Ga3Sc2AlP3N3 in Cm / MACE-MPA-0 (machine-learned potential) / polycrystalline shear wave velocity: 2.989 km s⁻¹ / Debye temperature from elastic constants: 394.0 K
ZrV2W3Si3 in Amm2 / PET-OMat-S (machine-learned potential) / polycrystalline shear wave velocity: 3.091 km s⁻¹ / Debye temperature from elastic constants: 415.1 K